Formula; System; Method; Remark; Hole-capture cross section of the +1 charge state at 300 K, direct multiphonon process [cm²]
monoclinic Ga2O3; sodium atom occupying a gallium lattice site (Na_Ga), on the Ga site with 6 O neighbours at a mean 2.00 Å, net spin 2 μB at charge +2 and 1 μB at charge +1; r²SCAN + one-dimensional multiphonon theory with HSE06 coupling; "one charge would lose its carrier to a band; the host also self-traps holes; the repulsion is overstated; such values missed their lab check badly, and real capture can be far faster"; 3.9e-24